Computed values

Compound, Case, Functional, Remark, Result
TaN-ended ε-Fe2N-structured Ta2N(10−11) covered by Ti(0001), -, r2SCAN+rVV10, this method failed its lab check, "W_sep 4.49 J/m²; effective work of adhesion min(W_sep, 2γ_metal) 4.49 J/m²; Young's contact angle 30 degrees"
Al0.5625Ga0.4375Sb/InAs0.625Sb0.375 on GaSb(001), -, HSE06 with spin–orbit coupling, a layer has next to no gap, band offset CBM(InAs0.625Sb0.375) − CBM(Al0.5625Ga0.4375Sb) -1.170 eV; band offset VBM(Al0.5625Ga0.4375Sb) − VBM(InAs0.625Sb0.375) -0.040 eV; calculated bandgap of Al0.5625Ga0.4375Sb 1.232 eV; calculated bandgap of InAs0.625Sb0.375 0.022 eV
amorphous Hf0.7Lu0.3O1.85 on monolayer MoSe2, -, dielectric-dependent PBE0, a learned potential made the glass; this method failed its lab check, calculated gate dielectric bandgap 6.101 eV
Te_Si substitutional defect at the C54 TiSi2(010)/Si(001) interface, at a coverage of 1.35 × 10¹⁴ atoms cm⁻², HSE, a nearly equal site gives another shift; an idealized interface; the same calculation in r2SCAN failed its lab check, "n-type SBH modulation by the interfacial dopant, relative to the undoped contact -0.02 eV"